Computed values

At the r²SCAN level, CsAlMo2O8 (cesium aluminum molybdate) (space group P-3) shows a magnetic moment per atom of 0.00 Bohr magnetons per atom.
At the r2SCAN+rVV10 level, P2O2ClF3 (space group P2_1) shows a crystallographic density Dx of 2.30 g/cc, a signed distance to the hull of all other phases (positive above) of 54 meV atom⁻¹ and a cohesive energy per atom of 4.24 eV/atom.
According to r2SCAN+rVV10, AuPbAgTeSe (space group Cmc2_1) has a crystallographic density Dx of 8.92 g/cc, a signed distance to the hull of all other phases (positive above) of 122 meV atom⁻¹, a cohesive energy per atom of 3.25 eV/atom and a total DOS at the Fermi energy of 0.02 per eV per atom.
At the PBE+U level, VCrCoO5 (space group C2/c) shows a largest local moment of 2.54 μ_B, a volume magnetization μ0M of 0.00 T and an E(lowest non-FM order) − E(FM) of -12 meV per magnetic atom.
According to HSE, AuZnNaS2 (space group Pccm) has a calculated minimum vertical gap between the valence and conduction bands of 3.60 eV.
According to r²SCAN, Rh2FeMg (space group Fm-3m) has a ΔEf of -0.40 eV/atom.
At the r²SCAN level, VOF (space group Pmn21) shows a magnetic moment per atom of 0.67 Bohr magnetons per atom.
At the r²SCAN level, Y2Pt3Cu14 (space group R32) shows a ΔEf of -0.29 eV/atom.
At the r2SCAN+U level, CrNa2Cl4 (space group P2_1/c) shows a magnetic moment per atom of 0.00 Bohr magnetons per atom.
At the the learned potential PET-OMATPES, at its own relaxed structure and not DFT's level, V5K4O14 (space group C2) shows a mean atomic volume of the MLFF-optimized structure of 16.79 Å3/atom, a formation energy from a machine learning potential at its own optimized geometries of -2.483 eV/atom and a MLIP energy above competing phases (MLIP-relaxed structures) of 36 meV atom⁻¹.
At the GGA-PBE level, Ta3Ca2AgO10 (space group P4/mmm) shows a ΔEf of -2.61 eV/atom.
According to HSEsol, CdNaCsTe2 (space group P3m1) has a magnetic moment per atom of 0.00 Bohr magnetons per atom.
At the r2SCAN+U level, VLi4Cl6F (space group F-43m) shows a calculated minimum vertical gap between the valence and conduction bands of 1.64 eV.
According to r²SCAN, Cu2MoO5 (space group Cm) has a ΔEf of -1.29 eV/atom.
At the r²SCAN level, RhCaF7 (space group P-1) (remark: the magnetic order is undecided) shows a magnetic moment per atom of 0.22 Bohr magnetons per atom.
At the the learned potential PET-MAD, at its own relaxed structure and not DFT's level, W5Si2As (space group Fmmm) shows a MLIP equilibrium volume V0 of 14.46 Å3/atom, a formation energy of the structure optimised solely with a machine-learnt potential of -0.004 eV/atom and a ML-predicted energy above hull at the ML-relaxed geometry of 132 meV atom⁻¹.
According to r2SCAN+U, ZnMnO2 (space group Pmn21) has a magnetic moment per atom of 0.00 Bohr magnetons per atom.
At the DD-RSH-CAM with spin-orbit coupling level, ordered BaHf0.25Ti0.75O3 (space group R3m) shows a calculated energy band gap of 5.28 eV.
At the r²SCAN level, Mn3V2O8 (manganese orthovanadate) (space group C2/m) shows a magnetic moment per atom of 1.15 Bohr magnetons per atom.
At the HSE level, CaGeN2 (space group R-3m) shows a calculated minimum vertical gap between the valence and conduction bands of 3.08 eV.
At the r2SCAN+rVV10 level, BiNa6Sb (space group P4/nmm) shows a volume per atom of 26.3 Å3/atom.
According to GGA-PBEsol, Li3FeN2 (lithium iron nitride) (space group Ibam) has a crystallographic density Dx of 3.30 g/cc.
According to r2SCAN+rVV10, Y3AsTe2Cl2 (space group Immm) has a volume per atom of 30.6 Å3/atom.
According to r2SCANh, RhNaGeO4 (space group P-6) has a ΔEf of -1.58 eV/atom.
According to r2SCAN+U+rVV10, MoAlSCl4 (space group C2/c) has a magnetic moment per atom of 0.00 Bohr magnetons per atom.
At the r²SCAN level, ReCrB (space group Cmc2_1) shows a ΔEf of -0.28 eV/atom.
At the r²SCAN level, NbSn2LuO6 (space group I4/m) shows a magnetic moment per atom of 0.00 Bohr magnetons per atom.
At the r²SCAN level, hcp Ga (space group P63/mmc) shows a crystallographic density Dx of 6.44 g/cc, a cohesive energy per atom of 2.68 eV/atom and a total DOS at the Fermi energy of 0.38 per eV per atom. Measurements on Ga (complex, Cmce) find a density of 5.91 g/cm³ (298 K). Measurements on Ga (orthorhombic, Cmce) find a cohesive energy of 2.81 eV per atom.
According to r2SCAN+rVV10, apatite-type V3Pb5O12Cl has a magnetic moment per atom of 0.00 Bohr magnetons per atom.
According to HSE06+D3, BiY2KS6 (space group Cm) has a magnetic moment per atom of 0.00 Bohr magnetons per atom.
At the r2SCAN+rVV10 level, CdBi2CsO6 (space group P-1) shows a volume per atom of 21.0 Å3/atom.
According to r2SCAN with independent particles and HSE06's gap, where absorption reaches 1 per μm, ordered TlHg0.5Zn0.5F3 (space group R-3) (gap: HSE06, wavelength: 589, thickness: 500) has a photon energy at α = 1 × 10⁴ cm⁻¹ of 4.79 eV.